clean Ru(0001), reaction [C6H6N]* + Al(iBu)3 → iBu* + [C6H6N]Al(iBu)2* (Al(iBu)3 = triisobutylaluminium) at a full inhibitor layer of aniline (bound by aniline → C6H6N* + ½ H2; 1.9 per nm²), 1.57 nm² cell, gas at 10 Pa by transition-state theory on optB88-vdW//r²SCAN+rVV10 (remark: not checked against measurements; a higher saddle may lie on the way; an unconfirmed saddle; the product can fall back, so it assumes a further step that takes 1 s; with estimated vibrations) → base-10 logarithm of the per-site net rate in s⁻¹ at 150 °C, assuming no competing reactions -7.7, base-10 logarithm of the per-site net rate in s⁻¹ at 250 °C, assuming no competing reactions -6.2, base-10 logarithm of the per-site net rate in s⁻¹ at 350 °C, assuming no competing reactions -5.2
bare W(110), reaction [C3H2N2]H* + Hf(NMe2)4 → [C3H2N2]Hf(NMe2)3* + HNMe2 (Hf(NMe2)4 = tetrakis(dimethylamido)hafnium) at a full inhibitor layer of imidazole (bound by imidazole → C3H3N2* + ½ H2; 6.1 per nm²), 1.48 nm² cell by rev-vdW-DF2//r²SCAN+rVV10 (remark: not checked against measurements) → ETS − E(separated reactants) 0.88 eV, transition-state energy relative to the adsorbed state 1.47 eV, reaction energy from the separated reactants to the adsorbed products 0.87 eV, ΔE, separated reactants → separated products 0.57 eV
amorphous-like RuO₂ layer on Ru(0001) with 3.8 surface OH per nm² (modelling Ru's native oxide), reaction [C4H9S]* + Hf(NMe2)4 → NMe2* + [C4H9S]Hf(NMe2)3 (Hf(NMe2)4 = tetrakis(dimethylamido)hafnium) at a full inhibitor layer of butanethiol (bound by BuSH + OH* → C4H9S* + H2O; 3.8 per nm²), 1.57 nm² cell, gas at 10 Pa by transition-state theory on r²SCAN+rVV10 (remark: not checked against measurements; from a constrained structure, not a true saddle; its electronic state is in doubt; one patch of a glass that a learned potential made; the separated products may be too high; with estimated vibrations) → base-10 logarithm of the per-site net rate in s⁻¹ at 150 °C, assuming no competing reactions -13.7, base-10 logarithm of the per-site net rate in s⁻¹ at 250 °C, assuming no competing reactions -12.1, base-10 logarithm of the per-site net rate in s⁻¹ at 350 °C, assuming no competing reactions -11.0
clean Cu(111), Co(CO)3(NO) adsorbed on a full inhibitor layer of butanethiol (bound by BuSH → C4H9S* + ½ H2; 6.1 per nm²), 1.48 nm² cell by r²SCAN+rVV10 (remark: not checked against measurements) → molecular ΔE_ads (negative for binding) -0.31 eV
bare noncrystalline Al₂O₃, tricarbonyl(trimethylenemethane)ruthenium adsorbed, 1.11 nm² cell by optB88-vdW//r²SCAN+rVV10 (remark: not checked against measurements; one patch of a glass that a learned potential made; the adsorbed molecule has a nearly broken bond) → molecular ΔE_ads (negative for binding) -1.42 eV
amorphous SiO₂ with 4.1 OH/nm², reaction O-H* + Ru(EtCp)2 → O-Ru(EtCp)* + EtCpH (Ru(EtCp)2 = bis(ethylcyclopentadienyl)ruthenium) at a full inhibitor layer of (tert-butyl)(dimethylamino)dimethylsilane (bound by SiMe2(tBu)(NMe2) + H* → SiC6H15* + C2H7N; 2.1 per nm²), 1.45 nm² cell, gas at 10 Pa by transition-state theory on HSE06-D3(BJ)//r²SCAN+rVV10 (remark: not checked against measurements; an unconfirmed saddle; one patch of a glass that a learned potential made; the separated products may be too high; the slab has a lower form; with estimated vibrations) → base-10 logarithm of the per-site net rate in s⁻¹ at 150 °C, assuming no competing reactions -26.2, base-10 logarithm of the per-site net rate in s⁻¹ at 250 °C, assuming no competing reactions -21.9, base-10 logarithm of the per-site net rate in s⁻¹ at 350 °C, assuming no competing reactions -18.9
amorphous WO3 with 4.1 OH per nm² (a model of tungsten's native oxide), reaction Mo(PhEt)2 → C16H19Mo* + H* (by C-H scission; Mo(PhEt)2 = bis(ethylbenzene)molybdenum), 1.46 nm² cell by optB88-vdW//r²SCAN+rVV10 (remark: r2SCAN+rVV10 missed its lab check on barriers; a lower path may exist; one patch of a glass that a learned potential made) → ETS − E(separated reactants) 1.32 eV
amorphous HfO2 with 6.7 OH per nm², reaction O-H* + HfCl4 → O-HfCl3* + HCl at a full inhibitor layer of 1,2-ethanedithiol (bound by ethanedithiol + OH* → C2H5S2* + H2O; 3.3 per nm²), less one molecule per cell,, 1.19 nm² cell, gas at 10 Pa by transition-state theory on HSE06-D3(BJ)//r²SCAN+rVV10 (remark: not checked against measurements; an unconfirmed saddle; one patch of a glass that a learned potential made; with estimated vibrations) → base-10 logarithm of the per-site net rate in s⁻¹ at 150 °C, assuming no competing reactions 1.2, base-10 logarithm of the per-site net rate in s⁻¹ at 250 °C, assuming no competing reactions 3.4, base-10 logarithm of the per-site net rate in s⁻¹ at 350 °C, assuming no competing reactions 3.8
clean Mo(110), reaction [C5H14NSi]* + InCp → C5H5* + [C5H14NSi]In* (InCp = (cyclopentadienyl)indium) at a full inhibitor layer of (dimethylamino)trimethylsilane (bound by SiMe3(NMe2) → SiC5H14N* + ½ H2; 2.0 per nm²), 1.54 nm² cell by optB88-vdW//r²SCAN+rVV10 (remark: not checked against measurements; from a constrained structure, not a true saddle) → ETS − E(separated reactants) 0.64 eV, transition-state energy relative to the adsorbed state 1.15 eV
Cu2O(100) with 5.6 bridging OH per nm² (a model of copper's native oxide), reaction Ru(cymene)(chd) → C16H21Ru* + H* (by C-H scission, and then H2O leaves to the gas, taking the surface's OH with it; Ru(cymene)(chd) = (1,3-cyclohexadiene)(p-cymene)ruthenium), 1.43 nm² cell by r²SCAN+rVV10 → newly formed H-O bond length in the product 1.01 Å, newly formed C-Cu bond length in the product 1.89 Å
amorphous Si₃N₄ with surface densities of 4.3 NH₂ and 4.3 NH per nm², reaction N-H* + SiCl4 → N-SiCl3* + HCl, 1.16 nm² cell, gas at 10 Pa by transition-state theory on HSE06-D3(BJ)//r²SCAN+rVV10 (remark: r2SCAN+rVV10 missed its lab check on sticking probabilities; a lower path may exist; an adduct forms first, over the path's highest saddle; its edge-sharing tetrahedra may be unusually reactive; one patch of a glass that a learned potential made; the slab has a lower form) → log10 of the reaction probability at 250 °C -1.2
clean TiN(100), reaction SiH3(NSi2H6) → SiH2(NSi2H6)* + H*, 1.16 nm² cell, gas at 10 Pa by transition-state theory on r²SCAN+rVV10 (remark: this method missed its lab check on sticking probabilities) → log10(ν / s⁻¹) of the reaction out of the adsorbed state at 250 °C 13.1, log10 of the first-order rate constant for reaction of the adsorbed species, in s⁻¹, at 250 °C 4.1
Co native oxide surface model: wurtzite CoO(0001), 5.7 OH/nm², all bridging, reaction [C4H9O3P]* + Hf(NMe2)4 → NMe2* + [C4H9O3P]Hf(NMe2)3* (Hf(NMe2)4 = tetrakis(dimethylamido)hafnium) at a full inhibitor layer of butylphosphonic acid (bound by BuPO3H2 → PC4H10O3* + H*; 2.8 per nm²), less one molecule per cell,, 1.40 nm² cell by rev-vdW-DF2//r²SCAN+rVV10 (remark: not checked against measurements; in the adsorbed product the ligand only bridges to the surface; this method nearly closes the oxide's gap) → reaction energy from the separated reactants to the adsorbed products -0.38 eV
Si(100)-(2×1) surface with one NH₂ and one H per dimer and all NH₂ groups aligned on one side of the row, MoOCl4 adsorbed, 1.18 nm² cell, gas at 10 Pa by transition-state theory on r²SCAN+rVV10 (remark: not checked against measurements; an electron probably moves on adsorption) → log10 of the equilibrium fractional coverage by the intact molecule at 250 °C, ignoring reactions -0.1
hydroxylated monoclinic ZrO₂(1̄11) with 4.5 bridging OH nm⁻², reaction [C5H7O2]* + Zr(NMe2)4 → NMe2* + [C5H7O2]Zr(NMe2)3* (Zr(NMe2)4 = tetrakis(dimethylamido)zirconium) at a full inhibitor layer of acetylacetone (enol) (bound by Hacac + OH* → C5H7O2* + H2O; 3.0 per nm²), 1.33 nm² cell by HSE06-D3(BJ)//r²SCAN+rVV10 (remark: not checked against measurements; a higher saddle may lie on the way; an unconfirmed saddle) → ETS − E(separated reactants) 1.92 eV, transition-state energy relative to the adsorbed state 2.62 eV
amorphous Si₂N₂O surface model with NH₂, OH and NH groups at respective areal densities of 1.7, 3.4 and 3.4 nm⁻², bis(cyclopentadienyl)ruthenium adsorbed, 1.18 nm² cell by transition-state theory on r²SCAN+rVV10 (remark: not checked against measurements; one patch of a glass that a learned potential made; the slab has a lower form) → Ea(molecular desorption, 250 °C) in the Arrhenius rate law 0.69 eV, log10 A (s⁻¹), molecular desorption, 250 °C 16.5, log10 of the rate coefficient for molecular desorption in s⁻¹ at 150 °C 8.2, log10 of the rate coefficient for molecular desorption in s⁻¹ at 250 °C 9.8, log10 of the rate coefficient for molecular desorption in s⁻¹ at 350 °C 10.9, log10 of the rate coefficient for molecular desorption in s⁻¹ at 450 °C 11.6
Si₀.₅Ge₀.₅(100)(2×1) at 1 ML H coverage (one H on each dimer atom), reaction RuCp2 → Ru(C5H5)* + C5H5* (RuCp2 = bis(cyclopentadienyl)ruthenium), 1.22 nm² cell, gas at 10 Pa by transition-state theory on rev-vdW-DF2//r²SCAN+rVV10 (remark: this method missed its lab check on sticking probabilities; a lower path may exist; one random arrangement of the alloy; other bonds change too; the saddle covers only part of the step; with estimated vibrations) → log10 of the first-order rate constant for reaction of the adsorbed species, in s⁻¹, at 250 °C -14.4
amorphous Ta2O5 with 4.7 OH per nm², reaction MoCp2H2 → MoH(C5H5)2* + H* (MoCp2H2 = bis(cyclopentadienyl)dihydridomolybdenum), 1.27 nm² cell, gas at 10 Pa by transition-state theory on HSE06-D3(BJ)//r²SCAN+rVV10 (remark: r2SCAN+rVV10 missed its lab check on sticking probabilities; one patch of a glass that a learned potential made; the slab has a lower form; with estimated vibrations) → log10 of the first-order rate constant for reaction of the adsorbed species, in s⁻¹, at 250 °C -4.9
hydroxylated (0001) face of hexagonal La₂O₃ at an areal OH density of 10.0 nm⁻², reaction O-H* + Ru(EtCp)2 → O-Ru(EtCp)* + EtCpH (Ru(EtCp)2 = bis(ethylcyclopentadienyl)ruthenium), 1.20 nm² cell, gas at 10 Pa by transition-state theory on HSE06-D3(BJ)//r²SCAN+rVV10 (remark: not checked against measurements; the slab has a lower form; the surface has many forms, and lower ones may exist) → EA (Arrhenius) for volatile product desorption at 250 °C 0.67 eV, decadic logarithm of the rate constant for release of the gaseous product from the surface in s⁻¹ at 250 °C 12.6
amorphous TiO2 with 4.1 OH per nm², carrying the product of O-H* + Ru(chd)(CO)3 → O-Ru(CO)3(chd·H)*, reaction Ru(CO)3(chd·H)* + H2 → RuH(CO)3* + chd·H2, 1.46 nm² cell by optB88-vdW//r²SCAN+rVV10 (remark: not checked against measurements; one patch of a glass that a learned potential made) → transition-state energy relative to the adsorbed state 1.17 eV, ETS − E(separated reactants) 1.04 eV, reaction energy from the separated reactants to the adsorbed products 0.24 eV, ΔE, separated reactants → separated products 1.15 eV, reaction energy from the separated reactants to the separated products, with the surface annealed 0.47 eV, reaction energy for desorption of the gaseous product 0.91 eV
Ge(100)-(2×1):H with one H per dimer atom, reaction Ge-H* + Hf(NMe2)4 → Ge-Hf(NMe2)3* + HNMe2 (Hf(NMe2)4 = tetrakis(dimethylamido)hafnium), 1.28 nm² cell by r²SCAN+rVV10 (remark: this method missed its lab check on barriers) → transition-state energy relative to the adsorbed state 0.28 eV, ETS − E(separated reactants) -0.42 eV
bare NiAl(110), reaction Ru(tmm)(CO)3 → C7H5O3Ru* + H* (by C-H scission; Ru(tmm)(CO)3 = tricarbonyl(trimethylenemethane)ruthenium), 0.92 nm² cell by r²SCAN+rVV10 → partial charge of the reacting Ni atom at the transition state from Bader analysis -1.12 e, partial charge of the reacting Al atom at the transition state from Bader analysis 1.92 e, partial charge of the reacting C atom at the transition state from Bader analysis -0.72 e, partial charge of the reacting H atom at the transition state from Bader analysis -0.10 e